Calculated properties

| Crystal | Symmetry | Case | Theory | Remark | Result |
|---|---|---|---|---|---|
| OH-terminated α-cristobalite SiO2(101) with 4.9 single Si-OH groups per nm² | - | band of the O-H stretch of weakly hydrogen-bonded OH bonded to Si (2 modes per cell) at the reacting site after the step O-H* + Si(nPr)Cl3 → O-Si(nPr)Cl2* + HCl, simulation cell of 1.6 nm² | rev-vdW-DF2 | such values missed their lab check in r2SCAN+rVV10; the product may have lower forms | intensity-weighted harmonic frequency ΣI_iω_i/ΣI_i 3600 cm⁻¹ |
| hafnia (HfO2) | No. 29 | carbon–hydrogen complex (C_O–H_i), charge -1, at a 4-fold site of O, C1 symmetry, local vibrational mode: the 3rd highest of 3 | r2SCAN | its lab check passed, but had no case like this; may lie within the host's longitudinal optical band | ν_harm 806 cm⁻¹ |
| ordered Hf0.5Zr0.5O2 | No. 7 | carbon on the oxygen site (CO), polar orthorhombic phase, Hf and Zr in alternate (001) planes, charge +2, at a 4-fold site of O, C1 symmetry, local vibrational mode: the 2nd highest of 2, an asymmetric O-C-Zr stretch | PBEsol at r2SCAN's lattice | its lab check passed, but had no case like this | ν_harm 856 cm⁻¹ |
| beta-silicon nitride | No. 176 | silicon–titanium complex (SiN–TiSi), charge +3, Cs symmetry, local vibrational mode: the highest of 4, mainly a stretch of N-Si | r2SCAN | may lie within the host's longitudinal optical band | ν_harm 1139 cm⁻¹; ω_harm (defect ²⁸Si → ³⁰Si) 1135 cm⁻¹ |
| Si(001)-2×1 with adsorbed H on all spectator sites | - | band of the umbrella of SiH3 bonded to Si (one mode per cell) at the reacting site after the step Si2H6(g) → Si2H5* + H* (at the two atoms of one dimer (bare Si and bare Ge)), simulation cell of 2.4 nm² | r2SCAN+rVV10 | the product may have lower forms | ν̃_harm 865 cm⁻¹; harmonic wavenumber with deuterium substituted for hydrogen 640 cm⁻¹ |
| clean Ru(0001) | - | band of the antisymmetric deformation of CH3 bonded to C (2 modes per cell) at the reacting site before the step Et* + H* → C2H6 (earlier: C2H6 dissociates at a bond to H), simulation cell of 1.0 nm² | rev-vdW-DF2 | such values missed their lab check in r2SCAN+rVV10 | intensity-weighted harmonic frequency ΣI_iω_i/ΣI_i 1425 cm⁻¹ |
| tungstenite (tungsten disulphide) | No. 194 | carbon on the sulfur site (CS), 2H polytype, at the measured lattice, charge 0, C3v symmetry, local vibrational mode: the 2nd highest of 2 | RPBE | - | ν_harm 632 cm⁻¹ |
| hydroxyl-terminated α-Al2O3(0001) (15.3 μ-OH/nm²) | - | band of the bend of OH bonded to two Al and Hf (the higher in wavenumber of 2 such; one mode per cell) at the reacting site after the step O-H* + HfI4 → O-HfI3* + HI, simulation cell of 1.4 nm² | r2SCAN+rVV10 | such values missed their lab check in r2SCAN+rVV10; the product may have lower forms | ν̃_harm 1120 cm⁻¹; harmonic wavenumber with deuterium substituted for hydrogen 835 cm⁻¹ |
| 4H-SiC | P63mc | P on C's site next to interstitial C, 4H polytype, charge +1, C1 symmetry, local vibrational mode: the 2nd highest of 2 | HSE06 at r2SCAN's lattice | may lie within the host's longitudinal optical band | ν_harm 975 cm⁻¹ |
| gaseous NH3⁺ | - | doublet, cation of: ammonia | ωB97X-D3(BJ) | - | harmonic vibrational wavenumber (mode 1 of 6, in increasing order) 870 cm⁻¹; harmonic vibrational wavenumber (mode 2 of 6, in increasing order) 1536 cm⁻¹; harmonic vibrational wavenumber (mode 3 of 6, in increasing order) 1536 cm⁻¹; harmonic vibrational wavenumber (mode 4 of 6, in increasing order) 3369 cm⁻¹; harmonic vibrational wavenumber (mode 5 of 6, in increasing order) 3541 cm⁻¹; harmonic vibrational wavenumber (mode 6 of 6, in increasing order) 3541 cm⁻¹ |
| zinc-blende ZnS(110), with one H2S for each top Zn, a third of them split into SH and H | - | band of the bend of SH bonded to Zn (mixed with the bend of SH bonded to three Zn; one mode per cell), 1.2 nm² cell | PBEsol | - | ν̃_harm 541 cm⁻¹ |
| IGZO (InGaZnO4) | No. 10 | vacancy–hydrogen complex (v_Zn–H_i), Ga and Zn ordered in rows, charge -1, Cs symmetry, local vibrational mode: the 3rd highest of 3, a bend or wag of H across its bond to O | RPBE at r2SCAN's lattice | - | ν_harm 732 cm⁻¹ |